{"compound": "Na4ScO2F3", "space_group": "R-3m", "method": "r2SCAN meta-GGA", "formation enthalpy [eV per atom]": -3.01}
{"compound": "CaMnCoGe2", "space_group": "P4/mmm", "method": "DFT (PBE)", "formation enthalpy [eV per atom]": -0.39}
{"compound": "Na4 Ni1 O4", "space_group": "P1̄", "method": "r2SCAN meta-GGA", "formation enthalpy [eV per atom]": -1.34}
{"compound": "Ag5InSe4", "space_group": "P21", "method": "r²SCAN+rVV10", "formation enthalpy [eV per atom]": -0.23}